formula & symmetry & case & theory & result & measured \\
\hline
2H-WSe$_2$ & - & -0.8% biaxial strain parallel to (0001) & PET-OMAD-S+D3(BJ) (machine-learned potential) & E$_{strain}$ 1.983 meV per atom; ⟨σ$_∥$⟩ (tension positive) -2.142 GPa & - \\
Al$_2$O$_3$ & R$\bar{3}$, #148 & - & GW (G₀W₀@PBEsol) & calculated band gap 8.62 eV & Al2O3 (α (sapphire), R-3c): band gap 8.8 eV \\